Calculated properties

KIr2Ge2 (space group I4/mmm) / r2SCAN meta-GGA / density ρ 9.57 g/cm3 / formation energy ΔE$_{cp}$ relative to the most competing phases 4 meV atom⁻¹ / cohesive energy 4.93 eV/atom / density of states at the Fermi level 0.40 per eV per atom
Hg$_2$As$_3$Br (space group C2/c, #15) / r2SCAN+rVV10 / density ρ 7.68 g/cm3 / formation energy ΔE$_{cp}$ relative to the most competing phases -36 meV atom⁻¹ / cohesive energy 2.23 eV/atom
Sr$_6$C$_{20}$P$_3$ (space group P$\bar{1}$, #2) / r2SCAN meta-GGA / density ρ 3.18 g/cm3 / cohesive energy 6.36 eV/atom / density of states at the Fermi level 0.18 per eV per atom
PtGa$_4$ (space group P4/mmm, #123) / r2SCAN meta-GGA / density ρ 8.27 g/cm3 / density of states at the Fermi level 0.313 per eV per atom
HgZrV$_2$O$_8$ (space group I$\bar{4}$, #82) / r2SCAN meta-GGA / density ρ 6.37 g/cm3 / formation energy ΔE$_{cp}$ relative to the most competing phases 32 meV atom⁻¹ / cohesive energy 5.63 eV/atom
Au$_3$ScBr$_6$ (space group P312, #149) / r2SCAN meta-GGA / density ρ 6.22 g/cm3 / formation energy ΔE$_{cp}$ relative to the most competing phases 54 meV atom⁻¹ / cohesive energy 3.06 eV/atom
AlNCl4 (space group C2/m) / rev-vdW-DF2 / density ρ 2.11 g/cm3 / formation energy ΔE$_{cp}$ relative to the most competing phases 34 meV atom⁻¹
CuTeCl (space group Cmcm, #63) / r2SCAN meta-GGA / density ρ 4.86 g/cm3 / formation energy ΔE$_{cp}$ relative to the most competing phases 91 meV atom⁻¹ / cohesive energy 2.84 eV/atom
actinium trihydride (space group P6$_3$/m, #176) / r2SCAN meta-GGA / density ρ 5.25 g/cm3 / formation energy ΔE$_{cp}$ relative to the most competing phases 111 meV atom⁻¹ / cohesive energy 3.20 eV/atom
LaThBeSi$_3$ (space group Imm2, #44) / r2SCAN+rVV10 / density ρ 6.38 g/cm3 / formation energy ΔE$_{cp}$ relative to the most competing phases 15 meV atom⁻¹ / cohesive energy 5.52 eV/atom / density of states at the Fermi level 0.36 per eV per atom
KAgSe (space group P4/nmm) / r2SCAN+rVV10 / density ρ 4.93 g/cm3 / formation energy ΔE$_{cp}$ relative to the most competing phases 8 meV atom⁻¹ / cohesive energy 3.06 eV/atom; vs lab value: density 4.84 g/cm³ (PbFCl type, X-ray density, X-ray diffraction)
Sn$_2$I (space group P$\bar{3}$m1, #164) / r2SCAN+rVV10 / density ρ 4.94 g/cm3 / formation energy ΔE$_{cp}$ relative to the most competing phases 103 meV atom⁻¹ / cohesive energy 2.95 eV/atom / density of states at the Fermi level 0.01 per eV per atom
MgPt (space group P4/mmm, #123) / DFT (PBEsol) / density ρ 11.88 g/cm3 / density of states at the Fermi level 0.21 per eV per atom
Na$_2$MgSnTe$_4$ (space group Pc, #7) / r2SCAN+rVV10 / density ρ 4.51 g/cm3 / formation energy ΔE$_{cp}$ relative to the most competing phases 29 meV atom⁻¹ / cohesive energy 2.94 eV/atom
Zn4SCl6 (space group F-43m) / r2SCAN+rVV10 / density ρ 2.87 g/cm3 / cohesive energy 2.93 eV/atom
La$_3$Ni$_4$As$_4$O$_2$ (space group I4/mmm, #139) / r2SCAN meta-GGA / density ρ 7.20 g/cm3 / formation energy ΔE$_{cp}$ relative to the most competing phases 11 meV atom⁻¹ / cohesive energy 5.26 eV/atom / density of states at the Fermi level 0.41 per eV per atom
KNa$_5$Te$_3$ (space group I$\bar{4}$m2, #119) / r2SCAN+rVV10 / density ρ 2.93 g/cm3 / formation energy ΔE$_{cp}$ relative to the most competing phases 41 meV atom⁻¹ / cohesive energy 2.66 eV/atom
CeInNSe$_2$ (space group P4/nmm, #129) / r2SCAN meta-GGA / density ρ 6.47 g/cm3 / formation energy ΔE$_{cp}$ relative to the most competing phases 31 meV atom⁻¹ / cohesive energy 4.52 eV/atom
RbKSiF$_6$ (space group F$\bar{4}$3m, #216) / r2SCAN meta-GGA / density ρ 3.16 g/cm3 / formation energy ΔE$_{cp}$ relative to the most competing phases 5 meV atom⁻¹ / cohesive energy 4.70 eV/atom
molybdenum(VI) oxide (space group P31c, #159) / r2SCAN+rVV10 / density ρ 3.74 g/cm3 / cohesive energy 5.69 eV/atom; vs lab value: MoO3 (Pnma): density 4.632 g/cm³; MoO3 (rhombic, Pnma): cohesive energy 5.5367 eV per atom (0 K)
Li$_2$SbO(BO$_3$) (space group Cc, #9) / r2SCAN meta-GGA / density ρ 3.13 g/cm3 / formation energy ΔE$_{cp}$ relative to the most competing phases 39 meV atom⁻¹ / cohesive energy 5.02 eV/atom
CsCrSnSe4 (space group Pm) / r2SCAN+rVV10 / density ρ 4.84 g/cm3 / formation energy ΔE$_{cp}$ relative to the most competing phases 0 meV atom⁻¹ / cohesive energy 3.57 eV/atom
sodium fluoroborate (space group I4$_1$/a, #88) / r2SCAN meta-GGA / density ρ 2.85 g/cm3 / cohesive energy 4.96 eV/atom; vs lab value: NaBF4 (orthorhombic, Cmcm): density 2.47 g/cm³ (293 K)
SrMgSi (space group P4/nmm, #129) / DFT-LDA / density ρ 3.19 g/cm3 / density of states at the Fermi level 0.08 per eV per atom
LaRh$_3$Ga$_2$ (space group P6/mmm, #191) / DFT (PBE) / density ρ 9.09 g/cm3 / formation energy ΔE$_{cp}$ relative to the most competing phases -99 meV atom⁻¹ / cohesive energy 5.24 eV/atom / density of states at the Fermi level 0.58 per eV per atom
V$_2$CS (space group P6$_3$/mmc, #194) / r2SCAN meta-GGA / density ρ 5.37 g/cm3 / formation energy ΔE$_{cp}$ relative to the most competing phases 116 meV atom⁻¹ / cohesive energy 5.82 eV/atom / density of states at the Fermi level 0.68 per eV per atom
Nb$_4$TcTe$_4$ (space group I4/m, #87) / r2SCAN meta-GGA / density ρ 7.84 g/cm3 / formation energy ΔE$_{cp}$ relative to the most competing phases 99 meV atom⁻¹ / cohesive energy 4.99 eV/atom / density of states at the Fermi level 0.66 per eV per atom
LiGeBr3 (space group R-3) / r2SCAN+rVV10 / density ρ 4.00 g/cm3 / formation energy ΔE$_{cp}$ relative to the most competing phases 34 meV atom⁻¹ / cohesive energy 3.02 eV/atom
Rb$_3$InGaP$_3$ (space group P$\bar{6}$, #174) / r2SCAN+rVV10 / density ρ 3.62 g/cm3 / cohesive energy 2.81 eV/atom
HgTaVO$_6$ (space group Cm, #8) / r2SCAN+D4 / density ρ 7.63 g/cm3 / formation energy ΔE$_{cp}$ relative to the most competing phases 49 meV atom⁻¹
L12 PtCu$_3$ / r2SCAN+rVV10 / density ρ 12.97 g/cm3 / formation energy ΔE$_{cp}$ relative to the most competing phases -22 meV atom⁻¹ / cohesive energy 4.78 eV/atom / density of states at the Fermi level 0.40 per eV per atom
scandium iodide (space group P6$_3$/mcm, #193) / r2SCAN+rVV10 / density ρ 4.51 g/cm3 / formation energy ΔE$_{cp}$ relative to the most competing phases 39 meV atom⁻¹ / cohesive energy 3.54 eV/atom; vs lab value: ScI3 (R-3): density 4.65 g/cm³, cohesive energy 3.23 eV per atom (heats of formation)